Task: estimate the rVV10 result for Zr2BC in Amm2.
Answer: calculated band gap 0.00 eV